Al₃YN₄ in Cm, Cr dopant on an Y site, an ordered alloy, with the pure elements as reservoirs / r2SCAN with HSE06 band edges (remark: not checked against measurements) / defect formation energy at mid-gap: 0.74 eV / thermodynamically stable charge state at EF = E_VBM + Eg/2: 1 e
Al₇InN₈ in Cm, Mo dopant on an Al site, an ordered alloy, on the 4b site with 4 N neighbours at a mean 1.90 Å, with the pure elements as reservoirs / r2SCAN with HSE06 band edges (remark: not checked against measurements) / defect formation energy at mid-gap: 4.00 eV / thermodynamically stable charge state at EF = E_VBM + Eg/2: 1 e